DFT results

vdW-DF3-opt1 predicts that BaMg6Ag4 (P-6m2) (remark: doubtful: it includes the strain energy of another functional's geometry) has a ΔE$_f$ of -0.22 eV per atom.